crystal; functional; shortest adsorbate-to-substrate Si–Ti bond distance [Å]; nearest-neighbor distance from adsorbate Si to surface Si [Å]; r(C–H) within the adsorbate [Å]; r(C–Si) within the adsorbate [Å]; r_max(Si–Br), adsorbate-internal bonds [Å]
SiBr₂CH₃ on Si-terminated C54-TiSi₂(111); rev-vdW-DF2; 2.61; 2.87; 1.10; 1.89; 2.37